PET-OMat-S (machine-learned potential) run on V3NbO8 (space group Cmmm) finished: average volume per atom = 11 Å^3/atom
PBE run on Nb2CN (space group R-3m) finished: average volume per atom = 11 Å^3/atom